When PtCo<sub>3</sub>Al<sub>4</sub> in P4/mmm, tetragonal is calculated with GGA-PBEsol, the formation enthalpy is -0.70 eV per atom.

We ran LDA on BaAgAlF6 in P312 (remark: doubtful) and found that its orientationally averaged effective hole mass (harmonic average) is 7.913 m₀.

We ran PET-MAD-S 1.6 (machine-learned potential) on Nb<sub>4</sub>Ir<sub>3</sub>Pt in P2/m, monoclinic and found that its formation enthalpy is -0.61 eV per atom.

We ran r²SCAN0 on GeSiO4 in I41md (+3% biaxial strain in the (001) plane, other dimensions held) and found that its theoretical bandgap is 5.89 eV.

When Sc<sub>3</sub>ZnC in Cmcm, orthorhombic (at the lattice parameters of Sc<sub>3</sub>ZnO) is calculated with r²SCAN, the average nearest-neighbour interatomic distance is 2.362 Å and the ⟨d<sub>NN</sub>⟩ (C site, 6-fold coordination) is 2.250 Å.

We ran r²SCAN-L on Hf5RhIr4 in P4/mmm (remark: doubtful: it includes the strain energy of another functional's geometry) and found that its formation enthalpy is -0.91 eV per atom.

We ran GGA-PBEsol on Cs4Cu4Tl4BiSb3 in R3m and found that its atomic volume is 32.4 A^3/atom.

We ran HSE06+D3(BJ) on Te<sub>2</sub>Se in P-3m1, trigonal (remark: doubtful: it includes the strain energy of another functional's geometry) and found that its energy relative to the P63mc phase is 11.20 meV atom⁻¹.